Formula  Symmetry  Case  Theory  Computed band-gap energy [eV]  experimental value
AgCu$_{2}$Pt  No. 10  -  DFT-PBEsol  0.00  -
tetragonal CuIn$_2$AsSe$_2$  I$\bar{4}$m2  +3% biaxial strain in the (001) plane, other dimensions held  PBEsol+SOC  0.00  -
InGa3As4  I-42m  at 1.5 GPa  DD-PBE0  0.71  In0.25Ga0.75As (alloy, F-43m): band gap 1.18 eV (film, strained on GaAs, optical measurement)
In3GaP2As2  Amm2  +1.12% shear strain between [100] and [010]  RS-DDH  0.60  -
Cu$_{4}$MnSe$_{4}$  No. 121  P = 16 GPa  DFT-HSE06  0.00  -
TaRuCoPt  P2/m  -  DFT-HSE06  0.00  -
AsAuCs$_{2}$  No. 63  -  GW (G₀W₀@HSE06)  1.81  -
Be$_{3}$Se$_{4}$Zn  No. 215  -  M05-2X  5.70  -